First-principles data

## inverse spinel Zn2SnO4 (Imma)
the Bethe-Salpeter equation (on r2SCAN's bands) results
BSE-calculated electron–hole binding energy of the lowest-lying spin-singlet exciton: 0.206 eV
exciton singlet–triplet splitting: 9.4 meV
E(first non-dark singlet) − E(S1): 206 meV

## monoclinic Na₂Ba₃C₄N₈ (#14)
the Bethe-Salpeter equation (on r2SCAN's bands) results
BSE-calculated electron–hole binding energy of the lowest-lying spin-singlet exciton: 1.221 eV
exciton singlet–triplet splitting: 76.7 meV
oscillator strength of the first bright exciton along its strongest polarization direction: 0.375 per nm³
total oscillator strength of the first bright excitonic transition: 0.12 per nm³
E(first non-dark singlet) − E(S1): 567 meV
energy of the first bright exciton relative to the lowest singlet exciton: 1146 meV

## tetragonal InCs₂H₅ (#123)
the Bethe-Salpeter equation (on r2SCAN's bands) results
BSE-calculated electron–hole binding energy of the lowest-lying spin-singlet exciton: 0.565 eV
exciton singlet–triplet splitting: 350.4 meV
E(first non-dark singlet) − E(S1): 322 meV

## SiSe2 (I-42d)
the Bethe-Salpeter equation (on r2SCAN's bands) results
BSE-calculated electron–hole binding energy of the lowest-lying spin-singlet exciton: 0.110 eV
E(first non-dark singlet) − E(S1): 110 meV

## delta-NH₄Br
the Bethe-Salpeter equation (on r2SCAN's bands) results
BSE-calculated electron–hole binding energy of the lowest-lying spin-singlet exciton: 0.544 eV
exciton singlet–triplet splitting: 94.7 meV
oscillator strength of the first bright exciton along its strongest polarization direction: 7.2 per nm³
total oscillator strength of the first bright excitonic transition: 7.21 per nm³
E(first non-dark singlet) − E(S1): 0.000 meV
energy of the first bright exciton relative to the lowest singlet exciton: 0.000 meV

## monoclinic Ca₂Si₅N₈ (#9)
the Bethe-Salpeter equation (on r2SCAN's bands) results
BSE-calculated electron–hole binding energy of the lowest-lying spin-singlet exciton: 0.462 eV
exciton singlet–triplet splitting: 74.1 meV
E(first non-dark singlet) − E(S1): 0.000 meV
energy of the first bright exciton relative to the lowest singlet exciton: 392 meV

## pyrite-type MgSe2 (Pa-3)
the Bethe-Salpeter equation (on r2SCAN's bands) results
BSE-calculated electron–hole binding energy of the lowest-lying spin-singlet exciton: 0.289 eV
E(first non-dark singlet) − E(S1): 111 meV

## Ruddlesden-Popper Ti₂Ca₃O₇
the Bethe-Salpeter equation (on r2SCAN's bands) results
BSE-calculated electron–hole binding energy of the lowest-lying spin-singlet exciton: 0.531 eV
exciton singlet–triplet splitting: 17.5 meV
oscillator strength of the first bright exciton along its strongest polarization direction: 0.6 per nm³
total oscillator strength of the first bright excitonic transition: 0.21 per nm³
E(first non-dark singlet) − E(S1): 105 meV
energy of the first bright exciton relative to the lowest singlet exciton: 105 meV